MS1 predicts that ordered Sn₀.₁₂₅Ge₀.₁₂₅Si₀.₇₅ [P3m1, No. 156] (remark: doubtful: it includes the strain energy of another functional's geometry) has a ΔHf of 0.1 eV atom⁻¹.